DFT results

* unsupported (100) nanosheet comprising 6 cationic layers of orthorhombic Pca21-ZrO2, c is the polar axis, 1×2 cell, bare, 2 Sm substituting Zr plus 1 missing O per 51 Å² cell, in the film's middle layers: r2SCAN+rVV10 (remark: not checked against measurements; the doped film is only metastable; the k-mesh can miss a band edge; 4f levels left out) ionization energy (IE) on the side with the higher vacuum energy 7.58 eV, ionisation energy on the lower-vacuum-level side 7.22 eV, E_vac − E_CBM at the surface with the higher vacuum level 3.89 eV, electron affinity of the surface with the lower vacuum level 3.53 eV, calculated band gap (counting any surface states) 3.69 eV